First-principles data

Calculations on tetragonal V8Al (110) in I4/mmm (12.6 Å film) with MACE-MPA-0 (machine-learned potential) yield a surface formation energy of 2.63 J/m^2.
Calculations on the (010) surface of Cu4ZnAl in C2/m (7.0 Å film) with LDA yield a workfunction of 4.43 eV.
With GAM, we obtain for Nb substituting for Sc in ScZr3Ru4 in R-3m (1 in 4) an electronic DOS in a window of about ±0.4 eV centered on the Fermi energy of 0.311 states/eV per atom.
With HSEsol, we obtain for trigonal MgZn2N2 in P-3m1 a calculated bandgap of 1.45 eV.
Calculations on the Ti_Zr defect (12-fold site) in orthorhombic Zr3Ni4Si4 in Immm (1 in 9) with MS-PBEl yield an electronic DOS in a window of about ±0.4 eV centered on the Fermi energy of 0.407 states/eV per atom.
Calculations on IrAg2Zn5 in C2/m with HSEsol yield an electronic DOS in a window of about ±0.4 eV centered on the Fermi energy of 0.234 states/eV per atom.
With MS-PBEl, we obtain for the neutral v_Nb defect in tetragonal TiNb2Ge2 in P4/mbm (30-atom cell) an electronic DOS in a window of about ±0.4 eV centered on the Fermi energy of 0.467 states/eV per atom.
Calculations on hexagonal SiSn (11-20) in P6_3mc (8.4 Å film, hydrogen-capped) with r²SCAN yield a CBM depth below vacuum of 3.15 eV.
Calculations on the Pb_Ga defect (site 3 of 3) in monoclinic Ga3AlAs2Sb2 in Pm (1 in 12) with r²SCAN (remark: doubtful) yield a ΔE_sub of 1.63 eV.
Calculations on the Ti_Au defect in A15 Ta3Au (1 in 8) with optB88-vdW yield an electronic DOS in a window of about ±0.4 eV centered on the Fermi energy of 1.032 states/eV per atom.
With HSE06, we obtain for monoclinic In2HfSiO7 (010) in Cm (4.4 Å film) an IP of 7.20 eV.
Calculations on the neutral Co_Ca defect in cubic CaLaCo4 in F-43m (24-atom cell, from the pure elements) with SevenNet-0 (machine-learned potential) yield a formation enthalpy of 0.71 eV.